First-principles data

antipolar Pbca-Hf0.5Zr0.5O2 with 6.25% of the host cations replaced by strontium and 3.12% of the oxygen sites left vacant to compensate, epitaxial constraint: polar phase (111), biaxial strain +2%, orientation of lowest energy for this phase, 1 SQS, Hf15Zr15Sr2O62 / DFT (PBEsol) (remark: not checked against measurements) / shortest cell edge in the pseudocubic setting 5.058 Å / intermediate pseudo-cubic cell parameter 5.151 Å / longest pseudocubic lattice constant 5.300 Å
reaction Ta(NH3)Cp(CO)* → Ta(NH3)(Cp)* + CO* on N-terminated ε-TaN(10-11) / rev-vdW-DF2 / d(Ta–C) at the transition state for the bond being cleaved 3.25 Å / absolute value of the transition-state imaginary frequency, frozen slab 72 cm^-1 / q_Bader(ads) at the TS -0.84 e / ZPVE correction to the forward barrier height 0.00 eV
single boron atom on a suspended single-layer 1H-WS2 membrane with one sulfur atom missing from its upper side, from-above landing site / HSE06-D3(BJ) on r²SCAN+rVV10 geometries / total magnetic moment μ_tot (spin contribution) 1 Bohr magnetons / theoretical electronic bandgap at the Gamma point (periodic sheet, 80 atoms) 0.65 eV
β-ZrF4(-111), ligand transfer F* + SiBr4 → Br* + SiFBr3, which hands Br to a top Zr atom (originally bonded to 6 F), 1.80 nm² cell / r²SCAN+rVV10 / bromine-zirconium distance in the transition-state geometry, for the bond that forms 2.69 Å / silicon-fluorine distance in the transition-state geometry, for the bond that forms 1.75 Å / interatomic Si-Br distance in the activated complex (bond cleaved by the reaction) 2.57 Å / interatomic F-Zr distance in the activated complex (bond cleaved by the reaction) 2.19 Å / lower bound on the imaginary-mode wavenumber of the transition state 34 cm^-1
interstitial F atom beneath the θ-CuAl2(001) surface with Al termination, 1.4 F nm⁻², minimum-energy site for 2.15 Å ≤ depth ≤ 5 Å / r²SCAN+rVV10 on rescaled rev-vdW-DF2 geometries (remark: the same calculation in rev-vdW-DF2 missed its lab check on pure metals; reference state: not fully relaxed) / energy relative to adsorbed F 1.34 eV
non-crystalline In-Ga oxide of metal composition In:Ga = 1:5, In atom (bonded to 6 O; 3.29 Å from the defect) at interstitial H (charge +1; as a hydroxyl; nearest metals Ga at 2.3 Å, Ga at 2.5 Å, Ga at 2.6 Å, Ga at 2.7 Å and Ga at 2.9 Å) / r2SCAN meta-GGA (remark: not checked against measurements; a learned potential made the glass; without the cell's charged background, about 0.2 eV higher per unit of positive charge; with the core hole its sign may differ) / In 1s XPS binding energy shift (initial-state approximation) referenced to the mean of all In sites in the defect-free film -0.27 eV / In 1s binding energy shift in the initial-state approximation, relative to the same atom without the defect 0.17 eV
Sc-terminated ScSi(010) surface with one Sc atom at 2.6 Å depth replaced by Zn, axes c < a < b / r²SCAN+rVV10 on rescaled rev-vdW-DF2 geometries (remark: the same calculation in rev-vdW-DF2 missed its lab check on pure metals) / E_f(Zn_Sc) with respect to solid Zn and Sc 2.91 eV / E_seg (vs. equivalent site 4.8 Å deep, negative when this site is preferred) 0.00 eV
the reaction SiI2N(C(CH3)(NCH3))(CH3)* → Me-amd* + SiI2* on Co/Si-terminated CoSi2(110), Me-amd: N,N'-dimethylacetamidinate / RPBE//rev-vdW-DF2 / intrinsic activation energy of the surface step, from the adsorbed reactant 0.49 eV